DFT results

r2SCAN+rVV10 run on a free-standing (101) film of 6 cation layers cut from tetragonal (P42/nmc) ZrO2, indexed on a 3.6 × 3.6 × 5.2 Å cell, bare, doped with 1 Al for Zr and 1 F for O per 45 Å² cell, dopants in the outermost cation layer (remark: not checked against measurements) finished: incorporation energy per incorporated Al, from α-Al2O3 plus HF, with m-ZrO₂ and H₂O as by-products = -0.808 eV per Al, dopant-induced shift in the vacuum-level step ΔE_vac (dopant side minus far side) = 0.11 eV